Simulation summary

Crystal & Space group & System & Method & Remark & Result \\
\hline
C-doped Σ13 (431)[$\bar{1}$11] symmetric tilt grain boundary in bcc W & - & one segregated atom for every 1.02 nm² of boundary & GGA-PBEsol & only its sign in r2SCAN was checked against measurements & solute-induced change in the work of separation per solute atom in the Rice-Wang model, solute staying where cleavage leaves it (negative = embrittling) 0.33 eV \\
a Ga dangling bond (backed by three N) with added Cl near the interface of Si3N4 on the polar faces of Al0.25Ga0.75N & - & 0.6 Å into the Al0.25Ga0.75N from interface 1, the metal face, (0001), of Al0.25Ga0.75N against Si3N4 & HISS & one site in one model; the defect moves or rebonds away from this site; the site was built around H, so may be tight; a lower structure may be missing; the passivant also bonds to other atoms; not checked against measurements & BE w.r.t. free Cl atom (positive = bound, E$_{F}$ at Al$_{0.25}$Ga$_{0.75}$N CB edge) 1.93 eV \\
molecular O$_{2}$ at an interstitial site in a-Ga-Zn-O (Ga:Zn atomic ratio 1:1) & - & void-adjacent site average & HSE06 (relaxed in HSE06) & a learned potential made the glass; not checked against measurements, and a related check on crystals missed & effective correlation energy U 0.07 eV \\
V_Ga near the interface of pseudomorphic Al$_{0.25}$Ga$_{0.75}$N on GaN(0001) & - & d = 3.6 Å from interface 1 into GaN, (0001) Ga-face of GaN abutting Al$_{0.25}$Ga$_{0.75}$N, NN: 4 N & r²SCAN & one site in one model; one charge is only metastable; the defect moves or rebonds away from this site; includes a wider rearrangement of the stack; the same calculation in HSE06 missed its lab check & E(+4/+3) − E$_{V}$, with E$_{V}$ of GaN -0.42 eV \\
amorphous oxide with a metal composition of In:Ga:Zn = 3:1:1 & - & O atom (bonded to 2 In and 2 Zn; 3.20 Å from the defect) at interstitial H (charge -1; as a hydroxyl; nearest metals Zn at 2.5 Å, In at 2.6 Å, In at 2.6 Å, Ga at 2.6 Å and In at 2.9 Å) & r²SCAN & not checked against measurements; a learned potential made the glass; metals trap two of the electrons, and in HSE06 such forms are almost never as stable as charge +1; includes a lasting rearrangement of the glass; without the cell's charged background, about 0.2 eV higher per unit of positive charge; with the core hole its sign may differ & O 1s XPS binding energy shift (initial-state approximation) referenced to the mean of all O sites in the defect-free film 0.17 eV; initial-state ΔBE(O 1s) vs. the same atom without the defect 0.11 eV \\
InGaZnO$_{4}$ & P2/m, monoclinic & Re substituting for Ga, Ga and Zn ordered in rows, charge +1, spin 3/2, about C1 symmetry, nucleus: O with 1 Ga at 1.87 Å, 1 Re at 1.99 Å and 1 Zn at 2.08 Å, 1.99 Å from the atom with the most spin & HSE & - & isotropic hyperfine parameter a for ¹⁷O -22.2 MHz; ¹⁷O anisotropic HFCC A$_{aniso}$ (A∥ = A$_{iso}$ + 2A_aniso) 4.10 MHz; quadrupolar coupling constant χ of oxygen-17 5.20 MHz; EFG asymmetry parameter η 0.49; N↑ − N↓ in the atom's Voronoi cell 0.145 electrons; local s-channel spin population (PAW-sphere projection) 0.007 electrons \\
adsorbate-free Ru(0001) & - & band of the C-C stretch of CH3 bonded to C (mixed with the symmetric N-C stretch of CH bonded to two C and N; Ru-N stretch of N bonded to two C and Ru; the 4th highest in wavenumber of 4 such; one mode per cell) at the reacting site after the step SiH3(NiPr2) → SiH3* + NiPr2*, in-plane cell area of 1.0 nm² & GGA-PBEsol & not checked against measurements; the product may have lower forms & IR intensity per cell with the field normal to the surface 3.8 km/mol \\
migration of interstitial B along the Σ5 (310) symmetric tilt grain boundary about [001] in CsCl-structured NiAl & - & - & r²SCAN & not checked against measurements & segregation energy relative to the same defect in bulk NiAl (negative = favourable) -3.61 eV \\